Compound & Functional & Result \\
\hline
vacancy-containing Mo Σ9(221) GB (host atom missing from the site with large free volume) & PET-MAD (a learned potential) & segregation energy per defect -0.0949 eV; boundary energy 3.38 J/m²; excess volume 0.737 Å \\
Rh Σ3(111) grain boundary with P substituted at both the loose and tight sites (2× supercell) & PET-MAD (a learned potential) & segregation energy per defect -0.951 eV; boundary energy -2.38 J/m²; excess volume 1.73 Å \\
Ru(10$\bar{1}$1) GB with O_i at site 1 and O_Ru at the large-volume site & PET-MAD (a learned potential) & segregation energy per defect -1.44 eV; boundary energy -3.10 J/m²; excess volume 1.40 Å \\
vacancy-containing Cu Σ9(221) GB (host atom missing from the site with large free volume) & LDA (Quantum ESPRESSO, on a learned potential's structure) & segregation energy per defect -1.17 eV; boundary energy 1.04 J/m² \\
a Σ13(320) grain boundary in Cu with S for its tight atom & PET-MAD (a learned potential) & segregation energy per defect -0.27 eV; boundary energy 0.643 J/m²; excess volume 0.831 Å \\
Σ3(112) grain boundary in Mo with O at interstitial site 2 & PET-MAD (a learned potential) & segregation energy per defect -2.18 eV; boundary energy -2.27 J/m²; excess volume 0.492 Å \\
Ir Σ5(210) grain boundary with H at interstitial site 2 & PET-MAD (a learned potential) & segregation energy per defect -0.773 eV; excess volume 0.462 Å \\
Σ3 (111) twin boundary in tungsten with sulfur replacing the host atom at the spacious site & PET-MAD (a learned potential) & segregation energy per defect -3.10 eV; excess volume 0.922 Å \\